First-principles data

Li3BiSe3S (Cm) by BEEF-vdW => theoretical min. direct gap 0.611 eV
CdPbSrO2ICl (Cm) by r2SCAN meta-GGA => softest optical mode frequency at q = 0 (negative if unstable) 51.08 1/cm
Sc-Zr-Al compound ScZrAl4 (F-43m) by r2SCAN-L => formation energy per atom -0.57 eV/atom
K4SiGeAs4 (I222) by HSE06 hybrid DFT => theoretical band gap 1.55 eV